Computed values

α-Al2O3, Na_Al defect, charge -1, spin 1/2, about C1 symmetry, nucleus: Al with 6 O at 1.81 to 2.04 Å, 1.88 Å from the atom with the most spin / r2SCAN on HSE06 geometries / e²qQ/h of ²⁷Al: -4.99 MHz / net unpaired spin inside the atomic Voronoi polyhedron: -0.006 electrons
AlN, V_N-Ca_Al associate, charge -1, spin 1/2, about C1 symmetry, nucleus: Al with 3 N at 1.88 to 1.92 Å, with the most spin / r2SCAN on HSE06 geometries / e²qQ/h of ²⁷Al: 4.16 MHz / net unpaired spin inside the atomic Voronoi polyhedron: 0.274 electrons